First-principles data

We ran hybrid DFT (HSE06) on Zn5BeSe4Br4 (space group P-42m) and found that its computed least direct gap is 3.48 eV, its density is 4.25 g/cm³ and its energy above competing phases is 24 meV/atom. When Sr2AlNbO6 (space group Fm-3m) is calculated with r²SCAN with the gap of HSE06, with independent particles, the film's extinction coefficient k at 193 nm is 1.48 and the film's refractive index n at 193 nm is 1.88. We ran hybrid DFT (HSE06) on PbFCl-type CaBrF (space group P4/nmm) and found that its computed band gap is 6.59 eV. When Mn3Co4As4 (space group R3m) is calculated with DFT (r2SCAN), the density is 7.02 g/cm³, the energy above competing phases is 171 meV/atom, the cohesive energy is 3.78 eV/atom and the states at Fermi level is 0.34 per eV per atom. We ran DFT (r2SCAN) on TiNbO3N (space group P2_1) and found that its electronic permittivity by r2SCAN is 7.87. We ran r²SCAN+rVV10 on FeRuTe2Se2 (space group Pm) and found that its bulk modulus is 120 GPa. When the (114) surface of TaVNiB2 (space group Imm2) (no spin) is calculated with DFT (r2SCAN), the surface energy is 3.50 J/m². We ran r²SCAN+U on SrCu10O6 (space group Aea2) and found that its density is 5.67 g/cm³ and its energy above competing phases is 27 meV/atom. We ran r²SCAN+rVV10 on BaLaSn2O6 (space group R32) and found that its volume is 14.5 Å³ per atom. When MoTeSe (space group P63mc) is calculated with HSE06 with spin-orbit coupling, the excess of the least direct gap over the band gap by HSE06 with spin-orbit coupling is 0.46 eV and the narrowing of HSE06's band gap by spin-orbit coupling is 0.02 eV. When Rh4Pt4Si3B (space group P-43m) (element: B) is calculated with a learned potential, harmonic, on a structure that the potential relaxed and DFT didn't, the lowest optical phonon at Γ (negative if imaginary) by a learned potential is 59 cm⁻¹, the highest phonon at Γ without the LO shift by a learned potential is 419 cm⁻¹, the lowest phonon among the waves that double the cell (negative if imaginary) by a learned potential is 39 cm⁻¹, the most imaginary phonon (negative, or 0 if there is none) by a learned potential is 0 cm⁻¹, the top of the phonon spectrum by a learned potential is 419 cm⁻¹ and the mean phonon frequency by a learned potential is 221 cm⁻¹. When KSi2As3 (space group C2/c) is calculated with hybrid DFT (HSE06), the computed least direct gap is 1.57 eV.